- La$_3$As$_2$Se in Immm, No. 71: r2SCAN+rVV10 elastic modulus c$_{11}$ 129 GPa, elastic modulus c$_{12}$ 22.6 GPa, elastic modulus c$_{13}$ 69.8 GPa, elastic modulus c$_{22}$ 178 GPa, elastic modulus c$_{23}$ 22.5 GPa, elastic modulus c$_{33}$ 127 GPa
- Zr$_5$Al$_{11}$ in P4mm, No. 99: r²SCAN heat of formation -0.5 eV per atom
- SrNpVO$_6$ in P312, No. 149: r2SCAN shifted to the HSE06 gap calculated optical absorption onset relative to E$_g$ 0.11 eV, energy at which direct absorption first reaches 10 per micrometre 2.64 eV, absorption coefficient at 589 nm from direct transitions 0.00 per μm, limiting efficiency of a 0.5-micrometre-thick solar cell based on the direct absorption spectrum 11.9 %
- Ti$_2$Ni$_2$GeSb in I$\bar{4}$2d, No. 122: r²SCAN minimum Ti–Ni interatomic distance 2.43 Å, minimum Ni–Ge interatomic distance 2.46 Å, minimum Ni–Sb interatomic distance 2.53 Å
- Cs$_2$TlVF$_6$ in R$\bar{3}$m, No. 166: r2SCAN+U ΔE to next VB (same spin) 0.00 eV, absolute VBM↑–VBM↓ separation 1.95 eV
- MnCu$_2$Au$_2$ in C2/m, No. 12: r²SCAN magnetisation μ$_{0M}$ 0.67 T, spin polarization at E$_F$ -8 %
- ZrIrGa$_4$ in Cmcm, No. 63: r²SCAN Zr-site V$_{zz}$ 7.41 ×10²¹ V/m², EFG asymmetry (Zr) 0.85, absolute value of the nuclear quadrupole coupling constant of zirconium 31.5 MHz, maximum zirconium nuclear quadrupole resonance (NQR) frequency 8.54 MHz
- KHg$_2$MnBr$_8$ in P$\bar{1}$, No. 2: r2SCAN+U+rVV10 shifted to the HSE06 gap calculated optical absorption onset relative to E$_g$ 0.24 eV, energy at which direct absorption first reaches 10 per micrometre 1.96 eV, absorption coefficient at 589 nm from direct transitions 13 per μm, limiting efficiency of a 0.5-micrometre-thick solar cell based on the direct absorption spectrum 25.6 %